Calculated properties

## VBiC2 (P3m1, #156)
PBE+D3(BJ) results
density of states within about 0.4 eV of the Fermi energy: 0.478 states/eV per atom

## Al10CuTa (P-1, #2)
r²SCAN results
density of states within about 0.4 eV of the Fermi energy: 0.405 states/eV per atom